Computed values

Q: What does PBEsol ΔSCF on r2SCAN+rVV10 geometries give for a C atom (bonded to 2 C and N) of intact adsorbed aniline on OH-terminated m-HfO2(-111) (terminal OH: 2.3 nm⁻², bridging OH: 2.3 nm⁻²) (coverage 0.76 per nm²) (remark: not checked against measurements)?
A: The C 1s BE shift from C bonded to N and 2 C in aniline vapor is -0.31 eV.

Task: estimate the B2GP-PLYP-D3(BJ)//ωB97X-D3(BJ) result for cleavage of the YF–F bond in gas-phase YF2 (remark: not checked against measurements).
Answer: bond dissociation energy at 0 K 6.26 eV